{"compound": "Fm-3m Pt(100) on P42/nmc ZrO2(001), fit 2", "method": "r2SCAN+rVV10", "remark": "this method failed a lab check: work of separation", "interface separation energy [J/m^2]": 1.50}
{"compound": "Fd-3m LuRh2(110) on Pnma LaCrO3(001)", "method": "r2SCAN+rVV10 with HSE06 band edges", "remark": "this method failed a lab check: a barrier's change between two metals on one substrate", "electron barrier height [eV]": 1.75, "hole barrier height [eV]": 2.65}
{"compound": "I4/mmm In(101) on R-3m Bi4Se3(0001)", "method": "r2SCAN+rVV10", "interface separation energy [J/m^2]": 0.534, "minimum atom–atom distance between film and substrate [Å]": 3.19, "Φ(In) − Φ(Bi4Se3) [eV]": -0.433}
{"compound": "P4/mmm FePt(001) on F-43m ZnTe(100)", "method": "r2SCAN+rVV10", "minimum atom–atom distance between film and substrate [Å]": 2.52, "interface dipole (ID) [eV]": -1.19}
{"compound": "silica(100) [P41212] with a silver copper sulfide (010) [Cmcm] overlayer", "method": "r2SCAN+rVV10", "minimum atom–atom distance between film and substrate [Å]": 1.83}
{"compound": "tungsten carbide (10-10) [P-6m2] with a silver(100) [Fm-3m] overlayer", "method": "r2SCAN+rVV10", "interface separation energy [J/m^2]": 2.60, "minimum atom–atom distance between film and substrate [Å]": 2.46, "Φ(Ag) − Φ(WC) [eV]": -1.17}
{"compound": "calcium hydride iodide (001) [P4/nmm] covered by molybdenum dioxide (010) [P21/c]", "method": "r2SCAN+rVV10 with HSE06 band edges", "remark": "this method failed a lab check: a barrier's change between two metals on one substrate", "electron barrier height [eV]": 3.41, "hole barrier height [eV]": 0.500}
{"compound": "boron arsenide (110) [F-43m] with a strontium oxide (100) [Fm-3m] overlayer", "method": "r2SCAN+rVV10", "interface separation energy [J/m^2]": 0.353, "minimum atom–atom distance between film and substrate [Å]": 3.19, "interface dipole (ID) [eV]": -0.895}